compound & symmetry & case & theory & remark & defect formation energy [eV] \\
\hline
Cd2 Mg1 Se3 & Cm, No. 8 & neutral Se monovacancy (site 6 of 6), pure-element reservoirs, 24-atom supercell & PBEsol & doubtful: it relaxed to a cell whose proportions differ from the given one's by over 8% & 2.9 \\
As3 B1 Ga4 Sb2 & R3m, No. 160 & neutral B on the Ga site (site 1 of 4), pure-element reservoirs, 40-atom supercell & HSE06 & doubtful: it includes the strain energy of another functional's geometry & 2.0 \\
Pb7 Se8 Sn1 & P-1, No. 2 & neutral Se monovacancy (site 3 of 4), pure-element reservoirs, 32-atom supercell & optB86b-vdW & doubtful: it includes the strain energy of another functional's geometry & 2.3 \\
Hf2 Pt1 V3 & R-3m, No. 166 & neutral Pt monovacancy, pure-element reservoirs, 24-atom supercell & r²SCAN & - & 5.9 \\